Ag2Mo2O7 [P-1], biaxial ε∥ = -1%, (100) plane
functional: r2SCAN+rVV10
elastic strain energy: 0.759 meV/atom
mean in-plane stress (negative in compression): -0.902 GPa

Pd2Co3Pt2Ni [I-4m2], biaxial ε∥ = +1.5%, (100) plane
functional: DFT (PBEsol)
magnetic moment: 0.98 μB/atom

Ni2Ag2In5Bi [P3m1], under 1 GPa pressure
functional: PET-OMat-S (machine-learned potential)
volume per atom: 21.4 Å³/atom

Sb2O3 [P21/m]
functional: r2SCAN+D3(BJ)
CBM effective mass: 1.54 m_e

TaNbMn [Imma], AFM, alternating (001) planes
functional: DFT (r2SCAN)
density of states within about 0.4 eV of the Fermi energy: 0.708 states/eV per atom
maximum local spin moment: 1.912 μ_B

AgVF6 [R-3]
functional: DFT (PBEsol)
remark: doubtful
average electronic part of the relative permittivity: 5.691
static refractive index n(0) averaged over directions: 2.386

WV2MoSe8 [Cm], biaxial ε∥ = -0.8%, (100) plane
functional: r2SCAN-L
density of states within about 0.4 eV of the Fermi energy: 0.409 states/eV per atom

Ti15Cd6Bi2As [Fmmm]
functional: PET-MAD-S 1.6 (machine-learned potential)
lowest zone-centre optic mode frequency (negative when imaginary): 61.20 1/cm

HfSn3S6Se2 [P3m1]
functional: hybrid DFT (HSE06)
strong-absorption onset (α = 10 μm⁻¹): 2.845 eV
reflectance (589 nm): 25.70 %
index of refraction at 589 nm: 3.056
imaginary part of the refractive index at 589 nm: 0.034
index of refraction at 193 nm: 2.806
imaginary part of the refractive index at 193 nm: 2.102

Mn2Pt3Ni5 [P4/mmm]
functional: MACE-MPA-0 (machine-learned potential)
compression modulus: 186 GPa

TaNi3 [Pm-3m], on the lattice of TaRh3
functional: MS2
magnetic moment: 0.26 μB/atom

Lu2Si2O7 [C2/m], at 1.5 GPa
functional: DFT (PBEsol)
reciprocal of the direction-averaged inverse hole effective mass: 2.683 m_e

C14H24Si2 [C2/m]
functional: rVV10
remark: doubtful
CBM effective mass: 2.58 m_e

CdHfF6 [R-3]
functional: DFT (PBEsol)
calculated electronic band gap: 5.80 eV

RbZnP [P-6m2]
functional: DFT (r2SCAN)
calculated electronic band gap: 1.06 eV

L12 Ni3Si, +2% (110) biaxial strain, out-of-plane dimension fixed
functional: MACE-MPA-0 (machine-learned potential)
elastic strain energy: 12.18 meV/atom
mean in-plane stress (negative in compression): 8.519 GPa